* InGaZnO₄ (amorphous, low density, 5.53 g/cm³), O atom (bonded to 1 In, 1 Ga and 2 Zn at 1.93 to 2.24 Å), non-defective cell, melt-quench realization 3: r2SCAN with semicore states (remark: such values missed their lab check; a learned potential made the glass) nuclear quadrupole coupling constant C_Q of ¹⁷O -2.75 MHz